Simulation summary

At the PET-OMat-S (machine-learned potential) level, Pt₃Pd₇ (space group C2/m, #12) shows a bulk modulus of 187 GPa. At the PET-OMat-S (machine-learned potential) level, CeY₃Ag₈In₄ (space group Pm3̄m, #221) shows a bulk modulus of 70 GPa. According to SevenNet-0 (machine-learned potential), ordered BeSiAs₁.₅P₀.₅ (space group Pm, #6) has a bulk modulus of 67 GPa. At the MACE-MPA-0 (machine-learned potential) level, Ti₃Ag₃Au (space group Cmcm, #63) shows a bulk modulus of 117 GPa. At the GGA-PBEsol level, TaNb5Co7 (space group R3m) shows a bulk modulus of 241 GPa. According to GGA-PBEsol, Rb₂AgRhCl₆ (space group P3̄m1, #164) has a bulk modulus of 12 GPa. According to PET-OMat-S (machine-learned potential), Ba₄TiCoO₈ (space group Cmmm, #65) has a bulk modulus of 88 GPa. According to MACE-MPA-0 (machine-learned potential), ordered FeIrMnAl₀.₂₅Ga₀.₇₅ (space group P4̄3m, #215) has a bulk modulus of 176 GPa. According to PET-OMat-S (machine-learned potential), Sn7Si5 (space group Cm) has a bulk modulus of 42 GPa. According to HISS, ZrSiP₂ (space group Pm, #6) has a bulk modulus of 130 GPa. According to MACE-MPA-0 (machine-learned potential), CaAg₂GaS₄ (space group I4̄2m, #121) has a bulk modulus of 53 GPa. At the r²SCAN level, Zr3RuFe2 (space group P4/mmm) (remark: doubtful) shows a bulk modulus of 123 GPa.